W3Zn2CdAl6 in Fmmm was studied in HSE12, where its volume equals 15.1 Å³ per atom.
ordered Sn0.1Ge0.3Si0.6 in R3m (+1.2% biaxial strain parallel to (0001)) was studied in r2SCAN+SOC, where its volume equals 22.7 Å³ per atom.
LiCaCoH6 in F-43m was studied in DFT (LDA), where its volume equals 8.0 Å³ per atom.
V5Mo2 in I4/mmm (at 2.5 GPa) was studied in DFT-PBEsol, where its volume equals 13.4 Å³ per atom.
ZrNi2Zn3 in P6/mmm was studied in r2SCAN+rVV10, where its volume equals 13.8 Å³ per atom.
HfPd6Zn in P4/mmm was studied in HISS, where its volume equals 15.3 Å³ per atom.
BeCd2ZnTe4 in R3m (+1% biaxial strain in the (0001) plane) was studied in PET-OMAD-S (machine-learned potential), where its volume equals 29.9 Å³ per atom.
PtZnGe4N4 in P42/mcm was studied in DFT-PBEsol, where its volume equals 31.2 Å³ per atom.